Simulation summary

At the r2SCAN+SOC level, Bi on the Ge site (site 2 of 3) in orthorhombic Ge2Si in C222_1 (1 in 32) (remark: doubtful: it includes the strain energy of another functional's geometry) shows a substitution energy of 1.5 eV. According to LDA, monoclinic Y3Cu4Zn2 in C2/m has a density of states within about 0.2 eV of the Fermi level of 0.717 states/eV per atom. According to HSE06, the (100) facet of tetragonal LaScPt2Zn in I-4m2 (4.1 Å film) has a density of states within about 0.2 eV of the Fermi level of 0.562 states/eV per atom. According to HSE06, the (010) surface of Y2PdAuAl4 in Amm2 (6.5 Å film) has a work function of 4.1 eV. According to WC, the (010) facet of monoclinic ZnGePAs in Cc (15.7 Å film) has an ionization potential of 5.1 eV. According to PBEsol, trigonal CaMgTe2O8 in P-3m1 has a volume of 15 Å³/atom. According to PBEsol, the (110) facet of tetragonal VMn2Zn in P4/mmm (8.2 Å film) (remark: doubtful) has a work function of 5.0 eV. According to PBEsol, Na substituting for V in VSe in Cmcm (1 in 16) has a substitution energy of -0.5 eV. According to rVV10, trigonal TiSn3S6Se2 in P-3m1 has a calculated widest gap near the Fermi level of 0.318 eV and a calculated gap between filled and empty levels of 0.318 eV. At the r2SCAN level, La6As2SbBi2P in C2/m shows a density of 6.601 g/cm³, a mean distance to the nearest neighbour of 3.128 Å, a lattice constant a of 19.71 Å, a lattice constant b of 4.488 Å, a lattice constant c of 9.073 Å and a β of the conventional cell of 103.0 °. According to HSE06, the (10-10) surface of Ru2RhAl3 in P-3m1 (14.6 Å film) has a calculated band gap of 0.0 eV. At the PET-OMat-S (machine-learned potential) level, HfZr5Fe8In2 in C2/m shows a bulk modulus of 146 GPa. At the r2SCAN level, Sn on the Al site in monoclinic Ga2AlAsSe3 in Cm (1 in 6) shows a lattice constant a of 13.11 Å, a lattice constant b of 3.943 Å, a lattice constant c of 6.856 Å, a mean distance from the doped site to its 4 nearest neighbours of 2.667 Å and a change in volume per atom of 1.708 %. At the r2SCAN+D3(BJ) level, monoclinic Ta2W2S3Se5 in Cm shows a calculated band gap of 0.0 eV. According to RS-DDH, Se on the O site (next to 2 Si) in K2NiF4-type Ca2SiO4 in I4/mmm (5% Se) has a calculated widest gap near the Fermi level of 6.242 eV and a calculated gap between filled and empty levels of 6.242 eV. According to HSE06, a neutral Hf vacancy (next to 5 S and 1 Se) in a sheet of Hf3S3Se2Te (27-atom cell, from the pure elements) has a formation energy of 6.8 eV. At the MACE-MPA-0 (machine-learned potential) level, a neutral H interstitial in rock-salt SrS in Fm-3m (32-atom cell, S-rich) shows a formation energy of 1.0 eV. At the HSE06 level, SrZnCl4 in C2/c shows a calculated widest gap near the Fermi level of 6.119 eV and a calculated gap between filled and empty levels of 6.119 eV. According to MS1, the (100) surface of TlGaSe2 in I4/mcm (8.0 Å film) (remark: doubtful: it includes the strain energy of another functional's geometry) has a surface energy of 0.1 J/m2. At the r2SCAN level, the (101) facet of tetragonal BaIr2Sn2 in I4/mmm (12.5 Å film) shows a work function of 3.8 eV. According to HSE06, Au substituting for Pd in Y3PdAg2 in P4/mmm (1 in 4) (remark: doubtful: it includes the strain energy of another functional's geometry) has a substitution energy of 0.2 eV. According to HSE06, the (11-20) facet of trigonal In2Al2PAs3 in P3m1 (8.2 Å film) has an ionization potential of 5.7 eV. According to PBEsol, a neutral Ga vacancy (site 1 of 6) in triclinic Ga6P2AsSb3 in P1 (24-atom cell, from the pure elements) (remark: doubtful) has a formation energy of 2.6 eV. At the r2SCAN level, a neutral Zn vacancy (next to 6 Al, 4 Ti and 2 Zn) in Ti2Zn3Al3 in Pmmm (32-atom cell, from the pure elements) shows a formation energy of 1.9 eV. According to PBEsol, the (001) facet of orthorhombic YAl in Cmcm (6.6 Å film) has a density of states within about 0.2 eV of the Fermi level of 0.710 states/eV per atom. At the r2SCAN level, Ba on the La site in tetragonal LaIn2Sn in P4/mmm (1 in 8) shows a density of states within about 0.4 eV of the Fermi level of 0.486 states/eV per atom. According to PBEsol, the (001) surface of NaVF4 in P21/c (3.7 Å film) has a magnetic moment of 0.3 μB/atom. At the HSE06 level, Sb on the Te site (site 4 of 6) in rhombohedral Zn7SeTe6 in R3m (1 in 18) (remark: doubtful) shows a calculated widest gap near the Fermi level of 1.330 eV, a net spin moment of the cell of 0.000 μB and a largest spin moment on one atom of 0.000 μB. At the PBEsol level, a neutral Sr vacancy in tetragonal SrMgAl3 in I-4m2 (45-atom cell, from the pure elements) shows a formation energy of 3.1 eV. At the r2SCAN level, a (100) surface slab of Hf5In2 (about 13 Å thick ({211} on the underlying cubic axes), with Zr for the outermost Hf) shows a work function of 3.6 eV. According to r2SCAN, W on the Ta site in hexagonal Ta2Ni3Zn in P6_3/mmc (1 in 12) has a density of states within about 0.4 eV of the Fermi level of 1.029 states/eV per atom. According to r2SCAN, Zr4Sn2CN in P-3m1 has a lattice constant a of 3.341 Å and a lattice constant c of 14.63 Å.